Computed values

AlZnScO4 in R3m, -3% biaxial strain in the (0001) plane / rigid-ion Morse (force field) (remark: without LO-TO splitting) / highest Γ-point phonon frequency 828 cm⁻¹
CuK5Sb2 in R-3m, -1.2% biaxial strain in the (0001) plane / PBEsol0 / computed Eg 2.23 eV
Cu3Co in Cmmm, +3% biaxial strain in the (001) plane / MS2 (remark: doubtful: the average over energy may be far from the value at the Fermi level itself, and can even change the other way) / density of states within about 0.2 eV of the Fermi energy 0.374 states/eV per atom / spin polarisation of the electronic states near the Fermi level -15.21 %
Ga2Al3N4As in R3m / MACE-MPA-0 (machine-learned potential) / C11 222.8 GPa / C12 94.42 GPa / C13 49.79 GPa / C33 160.0 GPa / C44 -2.27 GPa
Y3CCl5 in P-62m / DFT (PBE) (remark: doubtful) / mh* (harmonic average over directions) 0.403 m₀
rhombohedral BFO in R3c, +1% biaxial strain in the (0001) plane / MACE-MPA-0 (machine-learned potential) / energy relative to the unstrained structure 2.327 meV/atom / direction-averaged in-plane stress σip (positive for tension) 2.806 GPa
Mn3K2O4 in C2/c / PBE+U / maximum local spin moment 4.510 Bohr magnetons
Ga2InN3 in I-4m2 / DFT (PBE) / computed Eg 0.48 eV
hexagonal-diamond germanium in P63/mmc, -1.6% biaxial strain in the (10-10) plane / PBE0 / computed direct band gap 0.443 eV
tantalum ditelluride (TaTe2), freestanding sheet / DFT (PBE) / computed Eg 0.00 eV
IrCoRuSi6 in P3m1 / DFT (PBEsol) / ΔHf -0.48 eV per atom
Mn2CdTe3 in P3m1, -2% uniaxial strain along [0001] / DFT (PBE) / a 4.218 Å / c 19.75 Å / density ρ 6.604 g/cm3 / average nearest-neighbor distance 2.922 Å / distance from cadmium to the closest atom in its first coordination shell 3.025 Å / maximum first-shell Cd–neighbour separation r_max 3.068 Å